Simulation summary

According to DFT-PBE, zinc blende ZnS in F-43m (-1.5% uniaxial strain along [111]) has an E_strained − E_unstrained of 1.617 meV atom⁻¹ and a uniaxial stress σ (positive in tension) of -1.684 GPa.

According to PET-OMat-S (machine-learned potential), CaCu2Sb2 in P-3m1 (remark: doubtful: the cell is unstable against strain in DFT) has a second-order elastic constant C11 of 111.2 GPa, a second-order elastic constant C12 of 56.97 GPa, a second-order elastic constant C13 of 33.94 GPa, a second-order elastic constant C33 of 56.13 GPa and a second-order elastic constant C44 of -18.97 GPa.